When Re3P (I-42m) is calculated with MACE-MPA-0 (machine-learned potential), the softest optical mode frequency at q = 0 (negative if unstable) is -30.45 cm-1.